| Formula | Space group | Method | Valence-band spin splitting [meV] | Valence-band spin-splitting constant [eV Å] | CB spin splitting [meV] | Conduction-band spin-splitting coefficient α [eV Å] |
|---|---|---|---|---|---|---|
| Tl2HgCl3F | Immm | r²SCAN + spin-orbit coupling | 0.00 | 0.00 | 0.00 | 0.00 |
| ordered Cs0.5K0.5TlF2 | P2/m | r²SCAN + spin-orbit coupling | 0.00 | 0.00 | 0.00 | 0.00 |